DFT results

| formula | symmetry | method | mean electron effective mass [electron masses] |
|---|---|---|---|
| Cs4Hg3Cl10 | I4/mmm, #139 | r2SCAN+rVV10 | 0.37 |
| CrV2S6 | P2/c, #13 | r2SCAN+rVV10 | 1.60 |
| Rb2KTiOF5 | I4mm | r2SCAN meta-GGA | 21.00 |
| CsRbSrI4 | I4mm, #107 | r2SCAN+rVV10 | 0.42 |